Compound  Space group  Theory  Volume [Å³ per atom]
InMo4CrV6  Imm2  DFT (PBEsol)  14